When neutral aluminum on the zinc site in Ba<sub>4</sub>ZnAl in P4/mmm (24-atom simulation cell) is calculated with r²SCAN, the mean outward relaxation of the nearest neighbours around the defect is 0.010 angstrom and the largest displacement of a host atom is 0.010 angstrom. When Co<sub>3</sub>C<sub>2</sub>Se<sub>2</sub>O<sub>10</sub> in C2/m is calculated with PBEsol+DMFT, the maximum PM-phase persistent d-shell moment is 2.885 μ_B and the max. d-shell μ<sub>inst</sub> is 2.906 μ_B.